Calculated properties

compound & space group & system & functional & result \\
\hline
AuNi5Te8 & I-4m2 & neutral Te vacancy (next to 4 Ni), 28-atom cell & TASK & density of electronic states g(E) within roughly 0.4 eV on either side of the Fermi level 0.536 states/eV per atom \\
tetragonal RuCoCu2 & No. 123 & platinum-for-cobalt substitution, 1 out of 9 & HSE06 & density of electronic states g(E) within roughly 0.4 eV on either side of the Fermi level 0.431 states/eV per atom; spin polarization P close to the Fermi level -14.45 %; net μ_spin per cell 29.81 μ_B; maximum site-projected spin moment 2.216 μ_B \\
orthorhombic Ba2SrPd4Bi3 & No. 21 & tin-for-bismuth substitution (5-fold site), 1 out of 9 & rev-vdW-DF2 & density of electronic states g(E) within roughly 0.4 eV on either side of the Fermi level 0.495 states/eV per atom \\
Sr3RhN3 & P63/m & Ga substituting for Rh, 1 in 4 & HSE06 & density of electronic states g(E) within roughly 0.4 eV on either side of the Fermi level 0.119 states/eV per atom \\